First-principles data

When an O atom (bonded to 2 Ga and 1 Zn; 2.69 Å from the defect) at an O vacancy holding two H (charge 0; as two H on metals; the missing O was bonded to 2 Ga and 1 Zn; nearest metals Ga at 1.7 Å, Ga at 1.9 Å, Zn at 2.0 Å, Ga at 3.0 Å and Ga at 3.2 Å) in amorphous GaZnO_x (Ga/Zn = 5/1) is calculated with DFT (r2SCAN) (remark: not checked against measurements; a learned potential made the glass; with the core hole its sign may differ), the O 1s XPS binding energy shift (initial-state approximation) referenced to the mean of all O sites in the defect-free film is -0.17 eV and the O 1s binding energy shift without final-state effects, relative to the same atom in the absence of the defect is 0.00 eV.

We ran ωB97M-V//ωB97X-D3(BJ) on the gas-phase ligand-exchange reaction Rh(hfac)(CO)2 + AlH(CH3)2 → RhH(CO)2 + Al(hfac)(CH3)2 (hfac: hexafluoroacetylacetonate) and found that its κ_Eck at 100 °C for the highest-lying TS is 1, its κ_Eck at 200 °C for the highest-lying TS is 1, its κ_Eck at 300 °C for the highest-lying TS is 1 and its κ_Eck at 400 °C for the highest-lying TS is 1.

When an O atom (bonded to 3 In and 1 Zn; 3.24 Å from the defect) at interstitial H (charge +1; as a hydroxyl; nearest metals Zn at 2.4 Å, Zn at 2.4 Å, Zn at 2.6 Å, Zn at 2.6 Å and In at 2.7 Å) in amorphous InZnO_x (In/Zn = 1/5) is calculated with HSE06 on r2SCAN geometries (remark: such values missed their lab check; a learned potential made the glass), the electric quadrupole coupling constant C_Q of the O-17 nucleus is 1.51 MHz.

We ran RPBE on zinc monoxide (P63mc, No. 186) (WZ structure, constant hydrostatic P = 4 GPa, tension ∥ [0001], other σij relaxed, σ and ε referenced to the hydrostatic state at P) and found that its σ_true (tension, ε = 1%) is 1.39 GPa, its σ_true (tension, ε = 2.5%) is 3.60 GPa, its σ_true (tension, ε = 5%) is 7.61 GPa, its σ_true (tension, ε = 7.5%) is 11.9 GPa, its σ_true (tension, ε = 10%) is 16.3 GPa and its σ_true (tension, ε = 12.5%) is 20.2 GPa.

We ran rev-vdW-DF2 on SiCl4 adsorbed on Si-terminated tetragonal MoSi2(112) precovered with 5.6 I per nm² (1.24 nm² cell) (remark: the surface itself rearranges) and found that its longest chlorine-silicon bond length in the adsorbate is 2.04 angstrom.

When one impact of a neutral 25 eV Ar atom on α-quartz SiO2(0001) with 9.7 geminal silanol groups/nm², dosed with 5.6 HF/nm² (normal incidence (θ = 0°), target point 0.1 Å from the highest Si atom, passing 0.63 Å from O 3.1 Å above the top and 0.63 Å from H 2.6 Å above the top, slab held at 0 K, depth below the uppermost host atom (negative values above it)) is calculated with r2SCAN molecular dynamics (remark: the total energy wasn't well conserved; one trajectory, not a mean), the E_kin of the projectile at 1.2 fs is 25.00 eV, the E_kin of the projectile at 7.1 fs is 24.82 eV, the E_kin of the projectile at 13 fs is 23.22 eV, the E_kin of the projectile at 20.4 fs is 14.01 eV, the E_kin of the projectile at 30.3 fs is 7.31 eV and the E_kin of the projectile at 41.2 fs is 5.95 eV.

We ran DFT-PBEsol on Ti-site co-substituted BaTiO3 perovskite (1 Zn + 2 Ta, 8-f.u. cell) (stress-free monoclinic cell (Cm), most stable ordering examined, a ≤ b ≤ c in pseudocubic notation, constant-strain values for one domain at 0 K) (remark: the same calculation in r2SCAN+rVV10 missed its lab check; the cell is polar, so this may be a frozen ferroelectric's response) and found that its min. principal dielectric constant (static) is 54.0, its intermediate principal static relative permittivity is 74.3 and its static relative permittivity εr (maximum principal value) is 77.6.

When 2H-MoTe2 (P63/mmc) with Se on 6.25% of the Te sites (1.6×10²¹ cm⁻³) (bulk layered crystal, periodic array of neutral dopants, at the undoped r2SCAN+rVV10 lattice, no spin-orbit coupling) is calculated with r2SCAN on r2SCAN+rVV10 geometries (remark: the same calculation in HSE06 missed its lab check), the calculated ΔEg on doping (host-like band edges) is -0.015 eV.

We ran ωB97M-V/SMD//B3LYP-D4 on the aqueous reaction SiH(CH3)2(OSiH3) + H3PO4 → P(O)(OH)2(OSiH(CH3)2) + SiH3(OH) (undissociated molecules at 1 mol/L in pure water, no explicit solvent) (remark: checked against only a few measurements) and found that its free energy of reaction ΔGr (T = 25 °C) is 2.6 kJ/mol and its ΔE_rxn (electronic) is -3.3 kJ/mol.

We ran DFT (r2SCAN) on a Ta-for-In substitution (TaIn) in zinc-blende indium monophosphide (total magnetic moment 0 μB for q = +2 and 1 μB for q = +1) (remark: such values missed their lab check) and found that its full width at half maximum of the emission band at 0 K for electron capture at charge +2 is 0.13 eV and its full width at half maximum of the emission band at 0 K for hole capture at charge +1 is 0.13 eV.

We ran r2SCAN with semicore states on a Zn atom (bonded to 4 O at 1.92 to 2.07 Å) in amorphous Ga-Zn oxide (Ga:Zn = 1:5) (defect-free, quenched sample 6) (remark: such values missed their lab check; a learned potential made the glass) and found that its ⁶⁷Zn C_Q is -17.7 MHz.

When an adsorbed bismuth cluster of 6 atoms on clean GaAs(110) (adsorption only, no surface reaction) is calculated with DFT-PBEsol (remark: the same calculation in r2SCAN+rVV10 missed its lab check), the energy of the heaped or upright form relative to the flat-lying form is -0.33 eV.

When a pair made of Cu at an interstitial site and an Al-for-Hf substitution (Cu(i)–Al(Hf)) in baddeleyite-type hafnium(IV) oxide (net charge -2 e) is calculated with DFT (r2SCAN), the Bader charge of one O atom 1.5 Å from the defect center is -1.39 e, the Bader charge of one O atom 1.8 Å from the defect center is -1.31 e, the Bader charge of one O atom 2.2 Å from the defect center is -1.39 e, the Bader charge of one O atom 2.3 Å from the defect center is -1.45 e, the average Bader charge of 2 O atoms 3.0 Å from the defect center is -1.44 e and the Bader charge of one Hf atom 3.0 Å from the defect center is 2.46 e.

We ran LAK on r2SCAN geometries on an O atom (bonded to 4 Zn; 3.15 Å from the defect) at interstitial H (charge +1; as a hydroxyl; nearest metals Ga at 2.4 Å, Zn at 2.5 Å, Ga at 2.7 Å, Zn at 2.8 Å and In at 2.9 Å) in non-crystalline In–Ga–Zn oxide with [In]:[Ga]:[Zn] = 1:1:2 (remark: such values missed their lab check; a learned potential made the glass) and found that its electric quadrupole coupling constant C_Q of the O-17 nucleus is -2.03 MHz.

When the reaction (Cp)* → CHCHCHCHCH* on Co/Si-terminated CoSi2(110) is calculated with rev-vdW-DF2, the transition-state C–C bond length for the bond being broken is 2.19 angstrom, the absolute value of the transition-state imaginary frequency, frozen slab is 224 1/cm, the q_ads(TS), net Bader charge is -1.66 e and the zero-point energy correction to the forward activation energy is -0.09 eV.

When EtSH adsorbed on bare amorphous Al2O3 (coverage 0.90 per nm², reacted: split into C2H5S (on Al) and H (on O), 1 S-H bond opened) is calculated with HSE06-D3//r2SCAN+rVV10 (remark: not checked against measurements; one small patch, and a learned potential made the glass; other products may be lower), the reactive chemisorption energy, gas-phase reference (negative = exothermic) is -1.91 eV.